Calculated properties

1. the product complex of the gas-phase protolysis Mo(N(CH3)2)4 + CH3OH → Mo(N(CH3)2)3(CH3O) + HN(CH3)2, singlet: PBE0-D3(BJ)//ωB97X-D3(BJ) (remark: not checked against measurements) enthalpy at 298 K relative to the separated reactants -43.3 kJ/mol
2. H3O⁺-mediated Ge–O bond hydrolysis in Ge(OH)3–OGe(OH)3 (GeO2 cluster model) in aqueous solution, 3 added explicit waters, c(etchant) = 1 mol/L, associative path instead of the lowest path located: ωB97M-V/C-PCM//B3LYP-D4 (remark: this method missed its lab check; probably too high, as the hydronium must stay beside the bond) Gibbs energy barrier at 25 °C (largest rise from the reactants or any minimum reached first) 66.8 kJ/mol
3. otherwise H-covered Si(001)-2×1, reaction GeH3* → GeH* + H2(g) (elimination from an adsorbed fragment; the group's H leaves with one of its own H atoms) at the two atoms of one dimer (Ge-GeH3 and Ge-H), 2.36 nm² cell: HSE06-D3(BJ)//r2SCAN+rVV10 (remark: not checked against measurements; a lower path may exist) activation barrier 1.92 eV, reverse barrier (from the adsorbed products) 0.58 eV
4. bixbyite In2O3, As incorporated on the In sublattice, 1 × 10²⁰ cm⁻³ defects in the +2 charge state on S6 indium sites, relaxation time approximation at 300 K, excluding phonon scattering by free carriers: PBEsol (partly with r2SCAN force constants) + T-matrix and Boltzmann transport (remark: the same calculation in r2SCAN missed its lab check on dopants that give free carriers; the defect's scattering is probably a little low) phonon frequency (below which 50% of the heat is carried) 1.4 THz, phonon mean free path (below which 50% of the heat is carried) 130 nm
5. Si(100)-(2×1), with one H on each dimer atom, band of the rock of CH3 bonded to C (mixed with the C-C stretch of CH2 bonded to C and Si; C-C stretch of CH3 bonded to C; the 2nd highest in wavenumber of 3 such; one mode per cell) at the reacting site after the step Si-H* + Si(nPr)Cl3 → Si-Si(nPr)Cl2* + HCl, 1.2 nm² cell: rev-vdW-DF2 (remark: not checked against measurements; the product may have lower forms) infrared intensity (per cell, field normal to the surface) 0.4 km/mol
6. an adatom of W on free-standing monolayer WSe2 (2H) under 2% biaxial tension: r2SCAN+rVV10 (remark: the same atoms are lower as another defect; such values missed their lab check) transition level above valence band (-1/-2) 1.93 eV, transition level below conduction band (-1/-2) -0.47 eV, transition level relative to the vacuum level (-1/-2) -3.51 eV
7. Cu (111), bare, trimethylaluminium adsorbed on a full inhibitor layer of acetic acid (bound by AcOH → C2H3O2* + ½ H2; 6.7 per nm²), less one molecule per cell,, 1.48 nm² surface unit cell: transition-state theory on rev-vdW-DF2//r2SCAN+rVV10 (remark: not checked against measurements; the inhibitors move aside, over an unknown barrier; with estimated vibrations) Arrhenius activation energy of molecular desorption (250 °C) 0.79 eV, log10 of the rate constant of molecular desorption in s⁻¹ (150 °C) 7.9, log10 of the rate constant of molecular desorption in s⁻¹ (250 °C) 9.8, log10 of the rate constant of molecular desorption in s⁻¹ (350 °C) 11.0
8. amorphous InGaZnO4 with a low mass density of 4.75 g cm⁻³, O atom (bonded to 1 In and 2 Ga; 2.99 Å from the defect) at interstitial H (charge +1; as a hydroxyl; nearest metals Ga at 2.4 Å, Zn at 2.6 Å, Ga at 3.2 Å, In at 3.2 Å and Ga at 3.4 Å): r²SCAN (remark: not checked against measurements; a learned potential made the glass; includes a lasting rearrangement of the glass; without the cell's charged background, about 0.2 eV higher per unit of positive charge; with the core hole its sign may differ) initial-state O 1s binding-energy shift (relative to its element's mean in the defect-free film) -0.09 eV, initial-state O 1s binding-energy shift (relative to the same atom without the defect) 0.17 eV
9. Al2O3 (amorphous, 7.2 surface OH per nm²), I atom (bonded to Ti) of intact adsorbed TiI4, adsorbed at a surface density of 0.90 × 10¹⁴ per cm²: PBEsol ΔSCF on r2SCAN+rVV10 geometries (remark: not checked against measurements; one small patch, and a learned potential made the glass; the surface is metastable, as it has a lower form; partly dissociated, with a bond stretched by over 18%; a bond of the surface opens) core-level I 3d5/2 binding-energy shift (relative to I bonded to Ti in gaseous titanium tetraiodide) -2.74 eV
10. near-interfacial V_O in an amorphous Al2O3/InGaZnO4 bilayer, both layers amorphous, 5.1 Å deep in the a-Al2O3 layer measured from interface 2, bonded to 3 Al: TASK (remark: one site in one model; one charge is only metastable; the same calculation in HSE06 missed its lab check) transition level above valence band of amorphous InGaZnO4 (+1/0) 2.49 eV
11. Ru(0001), with a quarter layer of O in hcp hollows (2×2), reaction Hf(NMe2)4 → Hf(NMe2)3* + NMe2* (Hf(NMe2)4 = tetrakis(dimethylamido)hafnium), 1.01 nm² cell, gas at 10 Pa: transition-state theory on r2SCAN+rVV10 (remark: this method missed its lab check on sticking probabilities; crowded by its periodic images; the saddle may be that of another motion) log10 of the prefactor of the reaction from the adsorbed state in s⁻¹ (250 °C) 13.4, log10 of the rate constant of the reaction from the adsorbed state in s⁻¹ (250 °C) 9.8
12. a-SiO2 with an OH site density of 4.1 sites/nm², reaction Ru(PhEt)(Et-chd) → Ru(PhEt)* + Et-chd (Ru(PhEt)(Et-chd) = (1-ethyl-1,4-cyclohexadiene)(ethylbenzene)ruthenium) at a full inhibitor layer of trimethoxy(propyl)silane (bound by Si(nPr)(OMe)3 + H* → SiC5H13O2* + CH4O; 2.8 per nm²), 1.45 nm² slab cell, gas phase at 10 Pa: transition-state theory on rev-vdW-DF2//r2SCAN+rVV10 (remark: not checked against measurements; crowded by its periodic images; from a constrained structure, not a true saddle; one patch of a glass that a learned potential made; the final products' energy is unknown; the slab has a lower form; with estimated vibrations) log10 of the net rate per site in s⁻¹, ignoring competing reactions (150 °C) -69.8, log10 of the net rate per site in s⁻¹, ignoring competing reactions (250 °C) -56.9, log10 of the net rate per site in s⁻¹, ignoring competing reactions (350 °C) -48.1
13. aqueous GeCl2(OH)-OGeH3 + OH⁻ reaction (Ge–O cleavage, GeO2 cluster model), 3 additional explicit water molecules, 1 M etchant, associative mechanism: ωB97M-V/SMD//B3LYP-D4 (remark: this method missed its lab check) gas-phase electronic part of the Gibbs energy barrier at 25 °C 133.6 kJ/mol, continuum solvation part of the Gibbs energy barrier at 25 °C -72.7 kJ/mol, zero-point part of the Gibbs energy barrier at 25 °C -10.5 kJ/mol, thermal enthalpy part of the Gibbs energy barrier at 25 °C -5.9 kJ/mol, entropic (-TΔS) part of the Gibbs energy barrier at 25 °C 13.0 kJ/mol
14. bare (110)-oriented molybdenum surface, F atom (in C4F4; bonded to C; one of 2 alike) of reacted hexafluorobutadiene (split into C4F4 (on Mo) and 2 × F (on Mo)), adsorbed at a surface density of 0.89 × 10¹⁴ per cm²: RPBE ΔSCF on r2SCAN+rVV10 geometries (remark: not checked against measurements; other products may be lower) core-level F 1s binding-energy shift (relative to F bonded to C in gaseous C4F6, 1.31 Å from its heavy neighbour, after adding the adsorbate-free surface's work function) -4.08 eV
15. Bi-doped 4H-SiC (P6₃mc, 3.0×10²¹ cm⁻³, 6.25% of C sites substituted), neutral dopant in a periodic supercell, hexagonal site with 4 Si neighbors, undoped r2SCAN lattice parameters, 3m site symmetry, without SOC: TASK on r2SCAN geometries (remark: not checked against measurements; another form is close in energy, and other methods may prefer it; the conduction band edge is ill-defined) shift on doping of the fourth-lowest level into which the conduction band edge splits (minority spin) 0.477 eV, spectral weight of the fourth-lowest level into which the conduction band edge splits (minority spin) 26 %
16. GaP (space group F-43m), (110) surface, 19.3 Å slab, relaxed in the 1×1 cell, cut between atomic planes 1.93 Å apart, with Ga and P outermost on both sides, for the Ga atom 2.04 Å below the outermost atom: r²SCAN outward displacement from the bulk site 0.08 Å, lateral displacement from the bulk site 0.03 Å, Bader charge 0.88 e, shortest Ga-P distance 2.363 Å
17. the transition state of the gas-phase reaction Hf(CH3O)(MeCp)2(CH3) + SiH3NHSiH3 → Hf(N(SiH3)2)(CH3O)(MeCp)2 + CH4, singlet path; second reactant: a molecular model of an imide bridge; surface modeled: silicon nitride: ωB97X-D3(BJ) Hf-C distance (breaking bond) 2.52 Å, Hf-C Mayer bond order (breaking bond) 0.74, H-N distance (breaking bond) 1.25 Å, H-N Mayer bond order (breaking bond) 0.34, Hf-N distance (forming bond) 2.26 Å, Hf-N Mayer bond order (forming bond) 0.60
18. an adlayer of MeCp on Rh(111), 1.57 nm² cell: optB88-vdW//rev-vdW-DF2 (remark: not checked against measurements; a forced packing, past saturation) mean formation energy per adsorbate (4.5 per nm², against CH4(g) and H2(g)) 5.70 eV
19. reaction Ir(cod)* → Ir(cyclo[CCH2CH2CHCHCH2CH2CH])* + H* on Ir(111), cod: 1,5-cyclooctadiene: rev-vdW-DF2 (remark: this method puts whole depositions too far uphill) reaction energy (each species adsorbed separately) -0.17 eV
20. N replacing O, plus added H, near the interface of an amorphous HfO2 layer on amorphous InGaZn4O7, depth in a-InGaZn4O7 = 6.7 Å, relative to interface 1: r²SCAN (remark: one site in one model; a metastable level in HSE06; the glass itself may hold the carrier; the passivant doesn't stay bonded at the defect; includes a wider rearrangement of the stack; its depth differs with its charge; the same calculation in HSE06 missed its lab check) transition level above valence band of amorphous InGaZn4O7 (+3/+2) 0.63 eV, transition level above valence band of amorphous InGaZn4O7 (+2/+1) 0.94 eV
21. *SiF2CH3 → *SiFCH3 + *F on NiSi2(111) (Si-terminated): rev-vdW-DF2 (remark: this method missed its lab check) activation barrier from the adsorbed reactant 0.93 eV
22. splitting of chemisorbed SiCl3F into adsorbed SiCl2F and a chlorine adatom on Si-terminated WSi2(112) with the tetragonal structure: r2SCAN+rVV10//rev-vdW-DF2 (remark: the same calculation in rev-vdW-DF2 missed its lab check; DFT didn't follow the whole path; the saddle is mainly another motion than the bond's breaking) activation barrier from the adsorbed reactant 0.43 eV, energy of the transition state relative to the gas-phase reactant 0.02 eV
23. m-Hf0.5Zr0.5O2 (-111) slab in vacuum (P21/c, 3 cation layers), Hf/Zr/Hf/Zr plane sequence, 4 O replaced per side per 44 Å² cell, with 2 F for every O removed: one-shot HSE06 on r2SCAN+rVV10 orbitals and geometries (remark: this method missed its lab check; the k-mesh can miss a band edge) ionisation energy (from the bulk band edge, mean of both faces) 10.49 eV
24. baddeleyite-type HfO2, interstitial Co atom, charge 0, spin 1/2, about C1 symmetry, nucleus: Hf with 7 O at 2.04 to 2.25 Å, 4.88 Å from the atom with the most spin: r2SCAN on HSE06 geometries net spin on the atom (in its Voronoi cell) -0.006 electrons
25. TaF5* + NH* formation from Ta(NH)F5* on the (10-11) plane of ε-TaN with a terminating N layer: harmonic transition-state theory on rev-vdW-DF2 (remark: this method missed its lab check on barriers; the barrier may be far too high, as the path may not begin at the reactant's lowest pose) log10 of the forward rate constant in s⁻¹ (200 °C) 6.2, log10 of the forward rate constant in s⁻¹ (300 °C) 7.4, log10 of the forward rate constant in s⁻¹ (400 °C) 8.3, log10 of the backward rate constant in s⁻¹ (300 °C, per site at unit coverages) 1.5
26. amorphous InGaZnO_x (In/Ga/Zn molar ratio 5/1/3), O atom (bonded to 1 In and 2 Ga; 3.05 Å from the defect) at an O vacancy (charge 0; the missing O was bonded to 2 In, 1 Ga and 1 Zn; nearest metals In at 1.6 Å, In at 2.0 Å, Zn at 2.5 Å, Ga at 2.8 Å and Zn at 3.6 Å): r²SCAN (remark: not checked against measurements; a learned potential made the glass; with the core hole its sign may differ) initial-state O 1s binding-energy shift (relative to its element's mean in the defect-free film) 0.73 eV, initial-state O 1s binding-energy shift (relative to the same atom without the defect) 0.15 eV
27. NH3* + Br* -> NH2* + HBr* step on the Si-terminated TaSi2(10-12) slab: rev-vdW-DF2 (remark: not checked against measurements) reaction energy (each species adsorbed separately) 0.86 eV
28. zinc-blende InP, interstitial Pd atom: DD-RSH-CAM (remark: a lower state may be missing; a further charge may be stable; this method missed its lab check) highest stable charge 1 e, lowest stable charge 0.00 e
29. amorphous InGaZnO_x (In/Ga/Zn molar ratio 1/2/1), Ga atom (bonded to 4 O; 2.75 Å from the defect) at interstitial H (charge -1; as a hydroxyl; nearest metals Ga at 2.4 Å, Zn at 2.5 Å, Zn at 2.5 Å, In at 2.6 Å and Ga at 2.8 Å): r²SCAN (remark: such values missed their lab check; a learned potential made the glass; metals trap two of the electrons, and in HSE06 such forms are almost never as stable as charge +1) quadrupole coupling C_Q of ⁷¹Ga 26.9 MHz, field-gradient asymmetry η 0.80
30. clean anatase TiO2(101) surface, N atom (in C2H6N; bonded to 2 C, and to Ti of the surface) of the adsorbed product of the step SiMe3(NMe2) → SiMe3* + NMe2*, adsorbed at a surface density of 0.86 × 10¹⁴ per cm²: r2SCAN+rVV10 (remark: the product may have lower forms) bond length N-C 1.45 Å, bond length N-Ti (to the surface) 1.90 Å, height above the adsorbate-free surface's top heavy atom 1.3 Å
31. Co substituting for Si at the coincidence interface of B20 CoSi(001) with two sheets of graphene, substituting on the most open Si site, one antisite atom per 0.77 nm², matched at 4:15 surface cells, rotated by 15°, graphene strained by 0.8% and -3%: r2SCAN+rVV10 (remark: not checked against measurements; an idealized interface, with no sites tried inside the graphene; the host has moments that may be an artifact; the interface was relaxed in a higher electronic state) segregation energy from a substitutional site in bulk CoSi (negative if bound) -0.27 eV
32. Rh(CH3NC(CH3)NCH2)(CO)2 adsorbed on RhAl(110) terminated by both Al and Rh atoms: rev-vdW-DF2 (remark: some starts fell apart, so it may be short-lived) net Bader charge on the adsorbate -1.76 e, work function change on adsorption (one adsorbate per 1.77 nm²) -0.49 eV, highest harmonic wavenumber of the adsorbate 3090 cm-1